Calculated properties

formula & symmetry & case & theory & remark & result \\
\hline
hafnium tin germanide Hf4SnGe & P4/mcc & neutral hafnium vacancy, 24-atom cell & HSE06 & - & N(E) within ~0.4 eV of E_F 0.517 states/eV per atom \\
Y-Rh-Ga compound YRh4Ga6 & P-6m2 & platinum atom occupying a rhodium lattice site (9-fold site), 1 in 12 & HSE06 & - & N(E) within ~0.4 eV of E_F 0.295 states/eV per atom \\
Ni-Cu-Al compound Ni6CuAl5 & C2/m & rhodium atom occupying a nickel lattice site (next to 7 Al, 1 Cu and 6 Ni), 1 in 12 & HSEsol+SOC & - & N(E) within ~0.4 eV of E_F 0.376 states/eV per atom \\
hafnium titanium nitride HfTiN & P3m1 & oxygen atom occupying a nitrogen lattice site, 1 in 9 & r2SCAN & - & N(E) within ~0.4 eV of E_F 0.663 states/eV per atom \\
cobalt palladium silicide CoPdSi & P4/nmm & - & HSE06 & - & N(E) within ~0.4 eV of E_F 0.397 states/eV per atom \\
La-Pd-Au-In compound LaPdAuIn & R3m & - & HSE06 & - & N(E) within ~0.4 eV of E_F 0.481 states/eV per atom \\
W3VS7Se & Pm & neutral sulfur vacancy (site 1 of 7), 24-atom cell & HSE06+D3(BJ) & - & N(E) within ~0.4 eV of E_F 0.086 states/eV per atom; DOS spin polarization near E_F -51.13 %; total magnetic moment per cell 1.98 Bohr magnetons; maximum local spin moment 1.213 Bohr magnetons \\
platinum tin antimonide Pt2SnSb3 & Pm & neutral antimony vacancy (site 3 of 3), 24-atom cell & HSE06 & - & N(E) within ~0.4 eV of E_F 0.314 states/eV per atom \\
Ti3Sn & Pm-3m & Sc substituting for Ti, 4.17% Sc & HSE06 & - & N(E) within ~0.4 eV of E_F 0.898 states/eV per atom \\
nickel copper sulfide Ni3CuS8 & R-3 & neutral sulfur vacancy (next to 3 Ni and 1 S), 24-atom cell & r2SCAN & - & N(E) within ~0.4 eV of E_F 0.568 states/eV per atom \\
MgTa3B8 & P6/mmm & - & HSEsol & - & N(E) within ~0.4 eV of E_F 0.193 states/eV per atom \\
Hf-Fe-Pt compound HfFe4Pt & F-43m & neutral hafnium vacancy, 24-atom cell & HSE06 & - & N(E) within ~0.4 eV of E_F 0.510 states/eV per atom; DOS spin polarization near E_F -36.13 %; maximum local spin moment 3.034 Bohr magnetons \\
CaLa5S8 & I-4 & Sr substituting for La (site 1 of 2), 1 in 10 & r2SCAN & - & N(E) within ~0.4 eV of E_F 0.473 states/eV per atom \\
Ni-Al compound NiAl & I4_1/amd & - & SOGGA & - & N(E) within ~0.4 eV of E_F 0.279 states/eV per atom \\
In2Te & P-3m1 & - & AM05 & doubtful & N(E) within ~0.4 eV of E_F 0.277 states/eV per atom \\
Hf-Ni-Sn compound HfNi6Sn & P4/mmm & gallium atom occupying a tin lattice site, 1 in 4 & r2SCAN & doubtful: the average over energy may be far from the value at the Fermi level itself, and can even change the other way & N(E) within ~0.4 eV of E_F 0.635 states/eV per atom \\
Pt-Ag-Cu compound PtAgCu2 & R-3m & - & r2SCAN & - & N(E) within ~0.4 eV of E_F 0.345 states/eV per atom \\
Sc2Pt10SiGe & I4/mmm & - & PBEsol & - & N(E) within ~0.4 eV of E_F 0.382 states/eV per atom; G_H 94.09 GPa; polycrystalline Young's modulus (Hill) 247.6 GPa; maximum zone-centre vibrational frequency of the computational cell 358.2 cm⁻¹; ΔH_mix relative to ScPt5Si (P4/mmm) and ScPt5Ge (P4/mmm) 3.730 meV atom⁻¹; Poisson's ratio ν_H in the Hill approximation 0.316 \\
GeSi3C3Sn & Pm & neutral antisite tin on the germanium sublattice, 32-atom cell & PBEsol & - & N(E) within ~0.4 eV of E_F 0.161 states/eV per atom \\
In5P4As & C2/m & neutral O interstitial, 30-atom cell & mBEEF & - & N(E) within ~0.4 eV of E_F 0.351 states/eV per atom \\
Sc5BiTe4 & Immm & neutral N interstitial, 30-atom cell & r2SCAN & - & N(E) within ~0.4 eV of E_F 0.609 states/eV per atom \\
YPtSi & Pnma & - & TPSS & - & N(E) within ~0.4 eV of E_F 0.413 states/eV per atom \\
Hf-Rh-Pt compound Hf3Rh4Pt & P4/mmm & - & AM05 & - & N(E) within ~0.4 eV of E_F 0.421 states/eV per atom \\
lanthanum platinum gallium germanide LaPtGa2Ge & Fmm2 & - & WC & - & N(E) within ~0.4 eV of E_F 0.344 states/eV per atom \\